Task: estimate the PBEsol ΔSCF on r2SCAN+rVV10 geometries result for an I atom (bonded to Hf, and to Hf of the surface; I-Hf 2.93 Å, I-surface Hf 3.18 Å) of intact adsorbed HfI4 on bare (-111) surface of monoclinic HfO2 (0.76 nm⁻² coverage) (remark: its lab check passed, but had no case like this).
Answer: E_B(I 3d5/2) (adsorbate-free surface E_vac = 0, calibrated to one experimental line) 624.26 eV

Q: What does DD-RSH-CAM give for P-site F (F(P)) in InAlP2 (P-4m2) (remark: a charge may not be stable; a further charge may be stable)?
A: The minimum stable charge state is -2 e.

Q: What does rev-vdW-DF2 give for an antiparallel bilayer of HfS2 sliding from AbC AcB to AbC BaC stacking (sites lettered from the bottom, anions in capitals) (remark: not checked against measurements)?
A: The peak shear stress between the layers is 250 MPa.

Task: estimate the HISS result for Al-site As (As(Al)) in wurtzite aluminum nitride (total magnetic moment 0 μB for q = +2 and 1 μB for q = +1) (remark: one charge is never the lowest (negative U); such barriers missed their lab check, and real ones can be far lower).
Answer: Marcus barrier for electron capture in charge state +2 0.05 eV, classical hole capture barrier at charge +1 from the configuration coordinate diagram 0.83 eV and ΔE_b for h⁺ capture (Marcus), initial charge state +1 0.92 eV

Q: What does r2SCAN ΔSCF give for an In atom (neighbours O at 2.12, 2.18, 2.21, 2.23, 2.24 and 2.31 Å; nearest metal Ga at 3.11 Å) in amorphous mixed oxide of indium, gallium and zinc in the atomic proportions 2:1:2 (defect-free, melt-quenched sample 6) (remark: not checked against measurements; a learned potential made the glass)?
A: The ΔE_B(In 3d) with respect to the pristine-film In average is 0.15 eV.

Q: What does r²SCAN give for a pair made of an As-on-Ga antisite defect and As-site Se (As(Ga)–Se(As)) in zinc-blende gallium arsenide (charge +1, atom: As with 3 As at 2.49 Å and 1 Se at 3.02 Å, part of the defect)?
A: The As Bader charge q (ground state) is 0.18 e and the Δq_Bader(As) relative to the pristine bulk is 0.85 e.

Task: estimate the HSE06 on r2SCAN+rVV10 geometries result for a GaS multilayer of 4 layers with stacking sequence AbbA, CaaC, AccA, CaaC (stacking listed bottom to top, anions in uppercase) (remark: not checked against measurements).
Answer: change in average atomic-site electrostatic potential from layer 1 to layer 2 (numbered from the bottom up) 14.1 mV, change in average atomic-site electrostatic potential from layer 2 to layer 3 (numbered from the bottom up) 0.1 mV and change in average atomic-site electrostatic potential from layer 3 to layer 4 (numbered from the bottom up) -7.4 mV

Task: estimate the HISS result for an As vacancy near the interface of Al2O3 on cation-terminated In0.5Ga0.5As(001) (2.0 Å into the In0.5Ga0.5As from interface 1, the upper cation-terminated (001) face of In0.5Ga0.5As against Al2O3) (remark: one site in one model; one charge is only metastable; includes a wider rearrangement of the stack; the same calculation in HSE06 missed its lab check).
Answer: +3/+1 trap level above the In0.5Ga0.5As valence band edge -0.31 eV, +2/+1 trap level above the In0.5Ga0.5As valence band edge -0.97 eV, +1/0 trap level above the In0.5Ga0.5As valence band edge 0.92 eV, -1/-2 trap level above the In0.5Ga0.5As valence band edge 2.26 eV, -1/-3 trap level above the In0.5Ga0.5As valence band edge 1.89 eV and -2/-3 trap level above the In0.5Ga0.5As valence band edge 1.53 eV

Task: estimate the CCSD(T)//ωB97X-D3(BJ) result for the protonolysis reaction ReCl5(g) + HCOOH(g) → Re(HCOO)Cl4(g) + HCl(g) (remark: the same calculation in ωB97M-V missed its lab check on transition metals' reaction enthalpies; strong spin-orbit coupling is left out).
Answer: enthalpy change of the reaction at 298 K -12.1 kJ/mol

Q: What does RPBE + transition-state theory with a kT/h prefactor give for an N dangling bond (backed by two Ga and one Al) near the interface of Si3N4 on the polar faces of Al0.25Ga0.75N (0.8 Å into the Al0.25Ga0.75N from interface 2, the N face, (000-1), of Al0.25Ga0.75N against Si3N4, total charge 0, reaction: N-H + H′2 → N-H′ + HH′) (remark: one path at one site in one model; more than one step, with one saddle converged; not checked against measurements)?
A: The log10 of the forward rate constant (s⁻¹) from the ZPE-corrected barrier at 125 °C is -4.1, the log10 of the forward rate constant (s⁻¹) from the ZPE-corrected barrier at 400 °C is 3.1, the log10 k_−1 (k_−1 in s⁻¹, reverse step, ZPE-corrected) at 125 °C is -4.1 and the log10 k_−1 (k_−1 in s⁻¹, reverse step, ZPE-corrected) at 400 °C is 3.1.

Task: estimate the rev-vdW-DF2 result for the reaction W((CH3)3CN)2(N(CH3)2)2(g) + CH3OH(g) → W(s) + HN(CH3)2(g) + CH3NCH2(g) + 2 CH3CN(g) + CO(g) + 4 CH4(g) (remark: this method missed its lab check, putting depositions too far uphill).
Answer: electronic energy of reaction 3.28 eV, free energy of reaction, ΔG_r, at 200 °C and a partial pressure of 1 bar for each gas -2.35 eV, free energy of reaction, ΔG_r, at 300 °C and a partial pressure of 1 bar for each gas -3.39 eV and free energy of reaction, ΔG_r, at 400 °C and a partial pressure of 1 bar for each gas -4.42 eV

Task: estimate the optB88-vdW//rev-vdW-DF2 result for the dissociation step *SiH(CH3)3 → *SiH(CH3)2 + *CH3 on Cl/Ru(0001) with 5.9 Cl atoms per nm² already on the surface (lateral cell area: 1.02 nm²) (remark: the same calculation in rev-vdW-DF2 missed its lab check on clean surfaces' barriers; the barrier may be too high, as the path starts above the reactants' lowest state; any barrier to entering the layer is left out; only an estimate, as no saddle converged).
Answer: transition-state energy referenced to the vapor-phase reactant -0.02 eV